First-principles data

Crystal	Symmetry	Functional	Result	measured
Ba3Pd2Bi12	I4/mmm, no. 139	DFT-PBE	density 9.34 g/cm³; energy above competing phases 78 meV/atom; cohesive energy 2.91 eV/atom; states at Fermi level 0.57 per eV per atom	-
Na2MnO2	P-1	DFT-r2SCAN	density 3.23 g/cm³; cohesive energy 3.84 eV/atom	-
Rb3TlBr6	R-3c, no. 167	r2SCAN+rVV10	density 4.51 g/cm³; cohesive energy 2.79 eV/atom	-
Li2BaBeAs2	C2/m, no. 12	DFT-r2SCAN	density 3.66 g/cm³; cohesive energy 3.26 eV/atom	-
MgFe2As	Cmcm	DFT-r2SCAN	density 5.63 g/cm³; cohesive energy 3.68 eV/atom; states at Fermi level 0.323 per eV per atom	-
WRe3Al4	P4mm, no. 99	DFT-r2SCAN	density 12.28 g/cm³; energy above competing phases -14 meV/atom; cohesive energy 5.95 eV/atom; states at Fermi level 0.31 per eV per atom	-
Pb2MnTe2I2	R-3m, no. 166	r2SCAN+rVV10	density 6.77 g/cm³; cohesive energy 3.09 eV/atom	-
Sr2ZrCl8	C2/c, no. 15	r2SCAN+rVV10	density 3.05 g/cm³; cohesive energy 4.39 eV/atom	-
MgIn2Te4	I-4	DFT-r2SCAN	density 5.01 g/cm³; energy above competing phases -11 meV/atom; cohesive energy 2.87 eV/atom	MgIn2Te4 (β-Cu2HgI4 type, I-42m): density 5.39 g/cm³
LaBiAs	P4/nmm, no. 129	DFT-r2SCAN	density 7.53 g/cm³; energy above competing phases 92 meV/atom; cohesive energy 4.16 eV/atom; states at Fermi level 0.36 per eV per atom	-
FeVMoO7	P63	r2SCAN+U	density 3.00 g/cm³; energy above competing phases 14 meV/atom	-
rhombohedral BiI3	-	r2SCAN+D4	density 5.54 g/cm³	density 5.778 g/cm³ (hexagonal, 288 K)